Simulation summary

Y2CoPdC in No. 123 by rSCAN → ΔEf -0.60 eV atom⁻¹
In2Ga3AlAs6 in No. 115 by SG4 → ΔEf -0.22 eV atom⁻¹
BaLaPd2Sb2 in No. 164 by vdW-DF → V/N 29.6 A^3/atom
ZrVW2 in No. 123, on the lattice of NbVW2 by r2SCAN meta-GGA → ρλ perpendicular to the c-axis 4.949 10⁻¹⁶ Ω m², ρλ along the c-axis 5.553 10⁻¹⁶ Ω m²